atomic Zn adsorbed on W(110); optB88-vdW//rev-vdW-DF2 (remark: the same calculation in rev-vdW-DF2 missed its lab check); adsorption energy ΔE_ads (exothermic negative): -1.45 eV; formation energy relative to the Zn bulk phase: -0.39 eV
the gas-phase ion-pair formation e⁻ + InCl(PH3) → In(PH3)⁺ + Cl⁻ + e⁻; B2GP-PLYP-D3(BJ)//ωB97X-D3(BJ) (remark: not checked against measurements); thermochemical threshold at 0 K: 6.09 eV